First-principles data

## C20H20CuF6N4P [I-4]
r²SCAN with spin–orbit coupling results
valence-band spin-orbit splitting Δ_SO: 0.11 eV
spin-splitting energy ΔE (VB): 7 meV
conduction-band spin splitting: 0.00 meV